DFT results

gas-phase dissociative ionization e⁻ + YCl2(OMe) → YCl(OMe)⁺ + Cl + 2 e⁻ by ωB97M-V//ωB97X-D3(BJ) (remark: not checked against measurements) => 0 K thermochemical threshold energy 11.30 eV
gas-phase dissociative ionization e⁻ + Ga(EtCp)Me → GaMe + EtCp⁺ + 2 e⁻ by B2GP-PLYP-D3(BJ)//ωB97X-D3(BJ) (remark: not checked against measurements; a ground state's spin is unsure) => 0 K thermochemical threshold energy 9.11 eV
gas-phase dissociative electron attachment e⁻ + RhMe(CO)3 → RhMe(CO)2⁻ + CO by CCSD(T)//ωB97X-D3(BJ) (remark: not checked against measurements) => 0 K thermochemical threshold energy 0.06 eV
gas-phase ion-pair formation e⁻ + Pt(acac)2 → Pt(acac)⁺ + acac⁻ + e⁻, acac: acetylacetonato by PBE0-D3(BJ)//ωB97X-D3(BJ) (remark: not checked against measurements) => 0 K thermochemical threshold energy 9.08 eV
Si⁺ + Cl + 2e⁻ channel of gas-phase SiCl electron ionization by B2GP-PLYP-D3(BJ)//ωB97X-D3(BJ) (remark: not checked against measurements) => 0 K thermochemical threshold energy 12.33 eV
the gas-phase dissociative ionization e⁻ + In(SiCl3)Cl2 → In(SiCl3)Cl⁺ + Cl + 2 e⁻ by r2SCAN-D4//ωB97X-D3(BJ) (remark: not checked against measurements) => 0 K thermochemical threshold energy 10.89 eV
gas-phase dissociative electron attachment e⁻ + TaEtCl3 → TaCl3 + C2H5⁻ by r2SCAN-D4//ωB97X-D3(BJ) (remark: not checked against measurements; a ground state's spin is unsure) => 0 K thermochemical threshold energy 3.01 eV
gas-phase dissociative electron attachment e⁻ + InMe2(OSiH3) → InMe2 + SiH3O⁻ by PBE0-D3(BJ)//ωB97X-D3(BJ) (remark: not checked against measurements) => 0 K thermochemical threshold energy 1.06 eV
gas-phase dissociative electron attachment e⁻ + Hf(CH2SiMe3)Cl3 → Hf(CH2SiMe3)Cl2 + Cl⁻ by PBE0-D3(BJ)//ωB97X-D3(BJ) (remark: not checked against measurements) => 0 K thermochemical threshold energy 1.83 eV
the gas-phase ion-pair formation e⁻ + Ru(C2Me2)(CO)4 → Ru(CO)4⁻ + MeC≡CMe⁺ + e⁻, C2Me2: 2-butyne by B2GP-PLYP-D3(BJ)//ωB97X-D3(BJ) (remark: not checked against measurements) => 0 K thermochemical threshold energy 8.52 eV
gas-phase dissociative ionization e⁻ + Sn(hmds)2 → Sn(hmds) + hmds⁺ (rearranged) + 2 e⁻, hmds: bis(trimethylsilyl)amido by ωB97M-V//ωB97X-D3(BJ) (remark: not checked against measurements) => 0 K thermochemical threshold energy 8.96 eV
e + SiClBr → Cl + SiBr+ + 2e (dissociative ionization, gas phase) by PBE0-D3(BJ)//ωB97X-D3(BJ) (remark: not checked against measurements) => 0 K thermochemical threshold energy 11.74 eV
the gas-phase dissociative ionization e⁻ + dmap → (CH3)2NCH2CHCH3⁺ (rearranged) + O + 2 e⁻, parent molecule: 1-dimethylamino-2-propoxyl radical by r2SCAN-D4//ωB97X-D3(BJ) (remark: not checked against measurements) => 0 K thermochemical threshold energy 9.17 eV
the gas-phase dissociative electron attachment e⁻ + NiCpF → NiF⁻ + Cp by PBE0-D3(BJ)//ωB97X-D3(BJ) (remark: not checked against measurements; a ground state's spin is unsure) => 0 K thermochemical threshold energy 2.19 eV
the gas-phase ion-pair formation e⁻ + SH(OMe) → SH⁻ + OCH3⁺ (rearranged) + e⁻ by CCSD(T)//ωB97X-D3(BJ) (remark: not checked against measurements) => 0 K thermochemical threshold energy 7.43 eV
the gas-phase dissociative electron attachment e⁻ + CrCl → Cr⁻ + Cl by ωB97M-V//ωB97X-D3(BJ) (remark: not checked against measurements) => 0 K thermochemical threshold energy 3.36 eV
dissociative electron capture by gaseous AlH3(AsH3) to form the AlH3⁻ anion and neutral AsH3 by ωB97M-V//ωB97X-D3(BJ) (remark: not checked against measurements) => 0 K thermochemical threshold energy 0.16 eV
gas-phase dissociative ionization e⁻ + IrCp(CO)(OH2) → Ir(CO)(OH2) + Cp⁺ + 2 e⁻ by B2GP-PLYP-D3(BJ)//ωB97X-D3(BJ) (remark: not checked against measurements) => 0 K thermochemical threshold energy 11.22 eV
gas-phase dissociative electron attachment e⁻ + BHEt → BEt + H⁻ by r2SCAN-D4//ωB97X-D3(BJ) (remark: not checked against measurements) => 0 K thermochemical threshold energy 2.85 eV
the gas-phase dissociative electron attachment e⁻ + NiOF → NiF⁻ + O by ωB97M-V//ωB97X-D3(BJ) (remark: not checked against measurements; unsure, as CCSD(T) disagrees; a ground state's spin is unsure; an electronic state is unsure) => 0 K thermochemical threshold energy 2.24 eV
gas-phase dissociative electron attachment e⁻ + GaMe(NH2) → Ga(NH2) + CH3⁻ by PBE0-D3(BJ)//ωB97X-D3(BJ) (remark: not checked against measurements) => 0 K thermochemical threshold energy 1.22 eV
dissociative electron capture by gaseous SiOBr2 to give SiOBr + Br⁻ by CCSD(T)//ωB97X-D3(BJ) (remark: not checked against measurements) => 0 K thermochemical threshold energy 0.25 eV
gas-phase dissociative ionization e⁻ + Hacnac → CH3NHC(CH3)CHCO⁺ + CH3 + 2 e⁻, parent molecule: 4-methylamino-3-penten-2-one by PBE0-D3(BJ)//ωB97X-D3(BJ) => 0 K thermochemical threshold energy 9.13 eV
Br atom elimination from RuBr(CO)3 upon gas-phase electron capture to leave the Ru(CO)3⁻ anion by ωB97M-V//ωB97X-D3(BJ) (remark: not checked against measurements; unsure, as CCSD(T) disagrees) => 0 K thermochemical threshold energy 1.53 eV